ordered CsNa₀.₇₅Li₀.₂₅Se (space group #121) / PET-OMAD-S+D3(BJ) (machine-learned potential) / speed of sound (shear waves, polycrystal): 1.675 km/s / ΘD (elastic): 180.1 K
Cs3KAu4 (space group Pm-3m) / PBEsol+D3 / formation enthalpy: 0.21 eV per atom
Mn₃Rh (space group #221), +2.25% biaxial strain in the (001) plane, other dimensions held / hybrid DFT (HSE06) / theoretical VBM–CBM gap: 0.00 eV
AlSiTe3 (space group P-31m) / r²SCAN+rVV10+SOC / formation enthalpy: -0.32 eV per atom
TiNiZnIn (space group #216) / MACE-MPA-0 (machine-learned potential) / B0: 120 GPa
TiW₂C₂ (space group #71) / HSEsol+SOC / theoretical VBM–CBM gap: 0.00 eV
ZrVCu (space group #74), on the lattice of ZrVIr / DFT (LDA) / electronic density of states near the Fermi level (within about 0.2 eV): 1.669 states/eV per atom / largest atomic spin magnetic moment: 0.001 Bohr magnetons
Lu₃ScSe₃O₄ (space group #38) / r²SCAN+D3(BJ)-ATM (remark: doubtful: the k-mesh, or the interpolation on it, may be too coarse) / electron effective mass: 0.09 m_0
SrCd₂GeSi (space group #42) / hybrid DFT (HSE06) / theoretical VBM–CBM gap: 0.00 eV
K₂HfCl₂I₄ (space group #12), -1.2% uniaxial strain along [001] / evGW@r²SCAN / theoretical VBM–CBM gap: 4.98 eV
WV₃C₄ (space group #25), on the lattice of WMo3C4 / hybrid DFT (HSE06) / theoretical VBM–CBM gap: 0.00 eV
KNa₂LaI₆ (space group #146) / PET-MAD-S 1.6 (machine-learned potential) / B0: 13 GPa
Ra₂ZrSnO₆ (space group #225), +2% biaxial strain in the (001) plane, other dimensions held / DFT (r2SCAN) / ε(0): 27.8
CuHg₂BS₄ (space group #82) / DFT (PBEsol) / cell volume per atom: 18.7 Å³ per atom
KCd₂InSe₂S₂ (space group #42) / HSE12 / theoretical Eg (direct): 2.182 eV
ordered Cs₀.₅Na₀.₅CdAs (space group #164) / DFT (PBEsol) / lowest zone-center optical phonon frequency (negative if imaginary): 48.90 cm⁻¹